formula	symmetry	case	functional	remark	result
low quartz (SiO2)	-	F(O) center, total magnetic moment 0 μB for q = +1 and 1 μB for q = 0	HISS	one charge is never the lowest (negative U); one vibration describes it poorly; from an extrapolated curve; such values missed their lab check	S (q = 0, from the q = +1 geometry) 92
monoclinic HfO2	P21/c	interstitial N, net spin 0 μB at charge +1 and 1 μB at charge 0, in a metastable form at charge +1	HSE06 hybrid DFT	a lower electronic state was found; one vibration describes it poorly; from an extrapolated curve; such values missed their lab check	S (q = 0, from the q = +1 geometry) 150
beta-Si3N4	-	Ir(Si) center, spin magnetic moments of 1 and 0 μB in charge states -2 and -3, respectively, metastable in charge state -2	HISS	the spin is unsure; one vibration describes it poorly; such values missed their lab check	S (q = -2, from the q = -3 geometry) 51; effective mode energy in charge state -2, one-dimensional -2/-3 configuration coordinate 28 meV; S (q = -3, from the q = -2 geometry) 18; effective mode energy in charge state -3, one-dimensional -2/-3 configuration coordinate 49 meV; full width at half maximum of the emission band at 0 K for electron capture at charge -2 0.41 eV; full width at half maximum of the emission band at 0 K for hole capture at charge -3 0.50 eV